{"formula": "Mo5Al2C2N", "sg": "R-3m, no. 166", "xc": "TASK", "calculated band gap [eV]": 0.0}
{"formula": "WNbSi3C5", "sg": "P3m1, no. 156", "xc": "GAM", "remark": "doubtful: it includes the strain energy of another functional's geometry", "formation energy [eV per atom]": 0.5}
{"formula": "In5CN4", "sg": "I4/m, no. 87", "case": "(110) plane strained biaxially by +2.25%, remaining dimensions unchanged", "xc": "CHGNet 0.3.0 (machine-learned potential)", "energy relative to the unstrained cell [meV/atom]": 6.511, "mean in-plane stress, positive in tension [GPa]": 2.349}
{"formula": "RbLiCoSe2", "sg": "I-4m2, no. 119", "case": "at the lattice parameters of RbLiCdSe2", "xc": "LDA", "net magnetic moment [μB per atom]": 0.6}